compound; space group; theory; result; expt.
BaSrCaWO6; F-43m; r²SCAN; average volume per atom 14.5 Å3/atom; -
B2 cesium fluoride; -; r2SCAN+rVV10; "crystal density 5.42 g/cm3; decomposition energy (negative if stable) 50 meV per atom; cohesive energy 3.70 eV atom⁻¹"; "CsF (Fm-3m): cohesive energy = 3.56 eV per atom; CsF (NaCl structure, Fm-3m): density = 4.627 g/cm³"
Be5Ni4P; R-3m, #166; r²SCAN; average volume per atom 9.0 Å3/atom; -
Rb2BaCrBr6; P-1; r2SCAN+rVV10; calculated minimum direct energy gap 1.36 eV; -
Ir2KO6; P-31m, #162; r²SCAN; "crystal density 6.25 g/cm3; cohesive energy 4.56 eV atom⁻¹; electronic density of states at the Fermi level N(EF) 0.13 per eV per atom"; -
TlZnAs; P63/mmc, #194; r2SCAN+rVV10; ΔHf -0.13 eV atom⁻¹; -
Cd3SeO6; R3, #146; r²SCAN; magnetic moment per atom 0.00 μ_B/atom; -
alpha-iron(II) sulfate; Cmcm, #63; HSE06; Eg (HSE06) 3.94 eV; -
Rh3Mg2Y; P4/mmm, #123; r²SCAN; calculated bandgap energy 0.00 eV; -
LiSbF4; I41/a; r2SCAN+rVV10; average volume per atom 12.2 Å3/atom; -
C2NS2Cl3; P-1; PBE+D3; calculated minimum direct energy gap 1.84 eV; -
V2La3N6; I4/mmm, #139; r²SCAN; ΔHf -1.53 eV atom⁻¹; -